First-principles data

K2ThF6 (space group P-62m, no. 189); DD-r²SCANH with spin-orbit coupling; DD-r²SCANH direct–fundamental gap difference Eg,dir − Eg: 0.12 eV
Mg(HSO4)2·H2O (space group P2/c); DD-r²SCANH; DD-r²SCANH direct–fundamental gap difference Eg,dir − Eg: 0.00 eV
sodium disilicate (space group Ccc2, no. 37); DD-r²SCANH; DD-r²SCANH direct–fundamental gap difference Eg,dir − Eg: 0.12 eV
Ag3BiS3 (space group P-1, no. 2); DD-r²SCANH with spin-orbit coupling; DD-r²SCANH direct–fundamental gap difference Eg,dir − Eg: 0.13 eV
lithium tetraselenophosphate (space group P-43m, no. 215); DD-r²SCANH with spin-orbit coupling; DD-r²SCANH direct–fundamental gap difference Eg,dir − Eg: 0.05 eV
NaAuCO3 (space group Pnma, no. 62); DD-r²SCANH with spin-orbit coupling; DD-r²SCANH direct–fundamental gap difference Eg,dir − Eg: 0.00 eV
Na3AgBi2O6 (space group C2); DD-r²SCANH with spin-orbit coupling; DD-r²SCANH direct–fundamental gap difference Eg,dir − Eg: 0.13 eV
BeSiO3 (space group Cc, no. 9); DD-r²SCANH; DD-r²SCANH direct–fundamental gap difference Eg,dir − Eg: 0.04 eV
Li4TlY3O8 (space group P-4m2, no. 115); DD-r²SCANH with spin-orbit coupling; DD-r²SCANH direct–fundamental gap difference Eg,dir − Eg: 1.03 eV
cubic K2PtBr6 (space group Fm-3m); DD-r²SCANH with spin-orbit coupling; DD-r²SCANH direct–fundamental gap difference Eg,dir − Eg: 0.11 eV
RbLiMgO2 (space group C2/m, no. 12); DD-r²SCANH with spin-orbit coupling; DD-r²SCANH direct–fundamental gap difference Eg,dir − Eg: 0.05 eV
K4ZnAs2 (space group R-3m, no. 166); DD-r²SCANH with spin-orbit coupling; DD-r²SCANH direct–fundamental gap difference Eg,dir − Eg: 0.00 eV
K2MgCl2F2 (space group I4/mmm); DD-r²SCANH; DD-r²SCANH direct–fundamental gap difference Eg,dir − Eg: 0.00 eV
ZnBe3ReN5 (space group Cc, no. 9); DD-r²SCANH with spin-orbit coupling; DD-r²SCANH direct–fundamental gap difference Eg,dir − Eg: 0.05 eV
barium pyrosulfate (space group P2/c, no. 13); DD-r²SCANH with spin-orbit coupling; DD-r²SCANH direct–fundamental gap difference Eg,dir − Eg: 0.09 eV
CsBiF6 (space group R-3); DD-r²SCANH with spin-orbit coupling; DD-r²SCANH direct–fundamental gap difference Eg,dir − Eg: 0.34 eV
rock salt strontium sulfide; DD-r²SCANH with spin-orbit coupling; DD-r²SCANH direct–fundamental gap difference Eg,dir − Eg: 0.53 eV
hexagonal barium titanate; DD-r²SCANH with spin-orbit coupling; DD-r²SCANH direct–fundamental gap difference Eg,dir − Eg: 0.00 eV
Pb2LuTaO6 (space group I4); DD-r²SCANH with spin-orbit coupling; DD-r²SCANH direct–fundamental gap difference Eg,dir − Eg: 0.00 eV
CaMgF4 (space group I41/a); DD-r²SCANH; DD-r²SCANH direct–fundamental gap difference Eg,dir − Eg: 0.05 eV
CdThBr6 (space group P-31c, no. 163); DD-r²SCANH with spin-orbit coupling; DD-r²SCANH direct–fundamental gap difference Eg,dir − Eg: 0.05 eV
kappa-alumina; DD-r²SCANH; DD-r²SCANH direct–fundamental gap difference Eg,dir − Eg: 0.00 eV
BaSrZnWO6 (space group F-43m, no. 216); DD-r²SCANH with spin-orbit coupling; DD-r²SCANH direct–fundamental gap difference Eg,dir − Eg: 0.16 eV
MgBeSiO4 (space group I-4, no. 82); DD-r²SCANH; DD-r²SCANH direct–fundamental gap difference Eg,dir − Eg: 0.50 eV